Compound, Space group, Theory, Result
tetragonal ordered Mg₀.₇₅Zn₀.₂₅Au, "P4/mmm, no. 123", r2SCAN, bulk modulus 100 GPa
orthorhombic Ac₃S₄, "Pnma, no. 62", r2SCAN+rVV10, density 6.81 g/cm³; energy above competing phases 28 meV/atom; cohesive energy 5.85 eV/atom; states at Fermi level 0.13 per eV per atom
CdGaAsS, R3m, HSE06, magnetic moment 0.00 μB per atom
β-Li2TiO3, C2/c, r2SCAN+U, computed band gap 3.70 eV